Calculated properties

Task: estimate the DFT (r2SCAN) result for an O atom (bonded to 1 In, 1 Ga and 1 Zn; 2.58 Å from the defect) at interstitial H (charge -1; as a hydroxyl; nearest metals Ga at 2.2 Å, Ga at 2.3 Å, Ga at 2.6 Å, Zn at 2.7 Å and Ga at 2.8 Å) in a-InGaZnO4 model prepared by cooling at 270 K/ps (remark: such values missed their lab check; a learned potential made the glass; metals trap two of the electrons, and in HSE06 such forms are almost never as stable as charge +1; includes a lasting rearrangement of the glass).
Answer: ¹⁷O C_Q 4.25 MHz and η (EFG) 0.43